First-principles data

With PBEsol+DMFT, we obtain for Rh2CoSe6 [C2/m] a largest paramagnetic-state d-shell local moment at long times of 0.238 μB, a max. d-shell μ_inst of 1.390 μB and an effective mass enhancement of 1.258.
With PBEsol+DMFT, we obtain for Hf3V [Fm-3m] a largest paramagnetic-state d-shell local moment at long times of 1.587 μB, a max. d-shell μ_inst of 2.410 μB and an effective mass enhancement of 2.034.